Calculated properties

## ZrTaSnS6 [P3m1, No. 156]
rVV10 results
remark: without LO-TO splitting
highest zone-center phonon: 350 cm⁻¹

## FeIr2Mg3 [P4/mmm]
BEEF-vdW results
remark: not the ground state
magnetic moment: 0.47 μB per atom

## Sn2Pt2S2Te5Se [Cm]
DFT-PBEsol results
density: 7.912 g/cm³
mean distance to the nearest neighbour: 2.596 Å
lattice constant b: 7.822 Å
lattice constant c: 8.702 Å
β of the conventional cell: 128.4 °
mean distance from the Sn site to its first shell of neighbours: 2.621 Å

## Sr2ZnAl7 [P-4m2, No. 115]
hybrid DFT (HSE06) results
calculated band gap: 0.00 eV

## Cs3Au2I [Immm, No. 71]
hybrid DFT (HSE06) results
remark: without LO-TO splitting
highest zone-center phonon: 70 cm⁻¹

## Sc2NbSi2 [P4/mbm]
r²SCAN+SOC results
formation energy: -0.72 eV per atom

## Cu2In [P4/nmm]
DFT-PBEsol results
phonon-limited resistivity at 300 K: 4.8 μΩ cm

## RbCd4P2As [R-3m, No. 166], (0001) in-plane biaxial strain of +1.5%
MACE-MPA-0 (machine-learned potential) results
energy relative to the unstrained cell: 3.039 meV/atom
mean in-plane stress, positive in tension: 1.185 GPa

## Sr2WMoO8 [I-4, No. 82]
hybrid DFT (HSE06) results
calculated band gap: 5.63 eV

## ScZrRuAu [P4mm, No. 99]
hybrid DFT (HSE06) results
calculated band gap: 0.00 eV

## Pt3CuAl2 [P3m1], +3.6% biaxial strain in the (0001) plane
WC results
volume: 15.3 Å³ per atom

## Hg2Mn2S3Te [Pm, No. 6]
optPBE-vdW results
formation energy: -0.24 eV per atom

## Mo3WO12 [P4, No. 75]
B3PW91 results
calculated band gap: 1.66 eV

## HgGaAlTeS2Se [P1, No. 1]
DFT (r2SCAN) results
static dielectric constant: 12.2

## Ca4Pd4ZnHg [C2/m, No. 12]
DFT (r2SCAN) results
volume: 21.9 Å³ per atom

## Cu2ZnSnS2Se2 [Fmm2, No. 42]
r²SCAN+D3(BJ)-ATM results
formation energy: -0.54 eV per atom